{"formula": "GaInPSb", "sg": "Cm", "xc": "PBE+D3", "average DOS within approximately ±0.4 eV of the Fermi level [states/eV per atom]": 0.092}
{"formula": "Ga2InSb3", "sg": "I-4m2", "case": "(100) facet, d_slab = 8.8 Å", "xc": "r²SCAN", "VBM depth below vacuum [eV]": 4.69}
{"formula": "NbTaLi2O6", "sg": "R3", "case": "lithium-site cadmium (site 1 of 2), 1-in-8 replacement", "xc": "PW91", "calculated largest eigenvalue gap in the neighborhood of the Fermi level [eV]": 2.975, "calculated HOMO-LUMO energy gap ΔE_HL [eV]": 0.000}
{"formula": "Sc3Y2N5", "sg": "I4/mmm", "xc": "PBEsol", "average volume per atom [A^3/atom]": 12.5}
{"formula": "CaCu5-type Ni5Y", "xc": "PBE", "average DOS within approximately ±0.4 eV of the Fermi level [states/eV per atom]": 1.072, "spin polarization ratio near the Fermi energy [%]": -28.05, "maximum atom-resolved spin moment [Bohr magnetons]": 0.341}
{"formula": "PaSO", "sg": "F-43m", "case": "(110) facet, d_slab = 8.4 Å", "xc": "r²SCAN", "mean NN distance [Å]": 2.291, "height difference between the highest and lowest nuclei in the film [Å]": 8.214, "shortest interatomic contact [Å]": 2.067}
{"formula": "rock-salt SrTe", "case": "(110) facet, d_slab = 4.8 Å", "xc": "RPBE", "remark": "doubtful: it includes the strain energy of another functional's geometry", "specific surface energy [J/m^2]": 0.38}
{"formula": "CoFe", "sg": "Cmmm", "case": "(010) facet, d_slab = 4.0 Å", "xc": "PBE", "mean NN distance [Å]": 2.388, "height difference between the highest and lowest nuclei in the film [Å]": 2.054, "shortest interatomic contact [Å]": 2.326}
{"formula": "GeSi2O6", "sg": "C2", "xc": "r²SCAN+D3(BJ)-ATM", "calculated bandgap energy [eV]": 5.62}
{"formula": "Pb4SSe2Te", "sg": "Pmmm", "xc": "LAK", "E_form [eV per atom]": -0.65}
{"formula": "ordered In0.5Al0.5Se", "case": "2D sheet", "xc": "revTPSS", "harmonic mean of the directional hole effective masses [m0]": 3.098}
{"formula": "Re2YSiC", "sg": "Cmcm", "xc": "MACE-MPA-0 (machine-learned potential)", "average volume per atom [A^3/atom]": 15.7}